First-principles data

Calculations on the dissociation of adsorbed MoO<sub>2</sub>I<sub>2</sub> into adsorbed MoO<sub>2</sub>I and I on Si-precovered Mo(321) (5.4 Si atoms per nm²) (A = 1.11 nm²) with rev-vdW-DF2 yield a stretched Mo-I bond length in the TS geometry (bond breaking) of 3.26 Å, a magnitude of the TS imaginary frequency with the slab atoms held fixed of 53 cm-1, a net atomic Bader charges summed over the adsorbate in the transition state of -2.57 e and an E<sub>ZPE</sub>(TS) − E<sub>ZPE</sub>(IS) of -0.01 eV.